First-principles data

formula & symmetry & case & method & result \\
\hline
monoclinic Te$_{2}$As$_{2}$S & C2/m, No. 12 & - & DFT (LDA) & bulk modulus 41 GPa \\
triclinic Al$_{4}$In$_{2}$AsSb$_{5}$ & P1, No. 1 & neutral antisite antimony on the indium sublattice (next to 1 As and 3 Sb), 24-atom supercell, referenced to the pure elements & MACE-MPA-0 (machine-learned potential) & formation energy 0.88 eV \\